Calculated properties

According to PBEsol on HSE06 geometries, an O vacancy (charge 0; 0.6 Å into the amorphous SiO2 from the interface; nearest its centre are C at 1.3 Å, Si at 1.4 Å and O at 2.3 Å) in a stack of SiO2/4H-SiC(11-20) stack (remark: atoms' shifts narrowly missed their lab check; one small model of the interface) has a C 1s ΔBE due to the defect (initial state, single atom, r = 1.3 Å from the defect centre) of -1.00 eV, a Si 2p ΔBE due to the defect (initial state, single atom, r = 1.4 Å from the defect centre) of 0.50 eV, an O 1s ΔBE due to the defect (initial state, single atom, r = 2.3 Å from the defect centre) of 0.12 eV, a Si 2p ΔBE due to the defect (initial state, single atom, r = 2.4 Å from the defect centre) of -0.06 eV, an O 1s ΔBE due to the defect (initial state, single atom, r = 2.4 Å from the defect centre) of 0.08 eV and a defect-induced initial-state O 1s binding-energy shift for one atom 2.6 Å from the defect center (lower-valued of 2 site types at that distance) of 0.04 eV.
At the PBEsol on HSE06 geometries level, a C dangling bond (backed by three Si) (charge -1; 0.9 Å into the 4H-SiC from the interface at the C face (000-1) of 4H-SiC; nearest its centre are C at 0.0 Å, Si at 1.8 Å and Si at 1.8 Å) in a stack of Al2O3 on 4H-SiC(0001) (remark: atoms' shifts narrowly missed their lab check; one small model of the interface) shows a C 1s ΔBE due to the defect (initial state, single atom, r = 0.0 Å from the defect centre) of -0.90 eV, a defect-induced initial-state Si 2p binding-energy shift for one atom 1.8 Å from the defect center (lower-valued of 2 site types at that distance) of -0.73 eV, an initial-state contribution to the defect-induced Si 2p binding-energy shift ΔEB of an individual atom 1.8 Å from the defect center (algebraically higher of 2 distinct shifts at that distance) of -0.45 eV, a Si 2p ΔBE due to the defect (initial state, single atom, r = 1.9 Å from the defect centre) of -0.40 eV, an Al 2p ΔBE due to the defect (initial state, single atom, r = 2.3 Å from the defect centre) of -0.64 eV and a C 1s ΔBE due to the defect (initial state, single atom, r = 2.9 Å from the defect centre) of -0.71 eV.